Calculations on MnFePdNi (11-20) (space group #156) (7.7 Å film) with r²SCAN (remark: doubtful) yield a surface energy of 1.8 J/m². Calculations on Cd4HgSeTe4 (010) (space group #8) (9.1 Å film) with Stillinger-Weber (force field) yield a surface energy of 0.6 J/m².